Calculated properties

Task: estimate the DFT-r2SCAN result for a neutral vacant hafnium site (Vac_Hf) in Ti₂HfCN₂ (P-3m1, no. 164) (24 atoms per supercell, pure elements as reference).
Answer: defect formation energy 3.30 eV

Q: What does DFT-PBE give for a neutral vacant sulfur site (Vac_S) in BiSI (Pnma, no. 62) (24 atoms per supercell, pure elements as reference)?
A: The defect formation energy is 1.27 eV.

Task: estimate the optB86b-vdW result for a neutral vacant germanium site (Vac_Ge) (site 4 of 7) in Ge₇Si (R3m, no. 160) (Ge-rich case, periodic cell with 32 atoms) (remark: doubtful: it includes the strain energy of another functional's geometry).
Answer: defect formation energy 1.73 eV

Task: estimate the DFT-r2SCAN result for neutral lithium at an interstitial site (Liᵢ) in ZnGeAs₂ (R3m, no. 160) (28 atoms per supercell, pure elements as reference) (remark: doubtful: it includes the strain energy of another functional's geometry).
Answer: defect formation energy -0.84 eV

Task: estimate the SevenNet-0+D3(BJ) (machine-learned potential) result for a neutral S vacancy (site 2 of 4) in WMo3S8 (Pmm2) (24-atom cell, from the pure elements).
Answer: defect formation energy 3.15 eV

Q: What does PET-OMAD-S (machine-learned potential) give for neutral sulfur on the tungsten site (S_W) in NbWS₃Se (P3m1, no. 156) (24 atoms per supercell, pure elements as reference) (remark: doubtful: it includes the strain energy of another functional's geometry)?
A: The defect formation energy is 4.57 eV.

Q: What does DFT-PBEsol give for the neutral oxygen self-interstitial (Oᵢ) in B4 MgO (Mg-rich case, periodic cell with 36 atoms)?
A: The defect formation energy is 6.72 eV.

Task: estimate the DFT-PBE result for a neutral vacant titanium site (Vac_Ti) in ScTi₃N₄ (Pm-3m, no. 221) (32 atoms per supercell, pure elements as reference).
Answer: defect formation energy 3.62 eV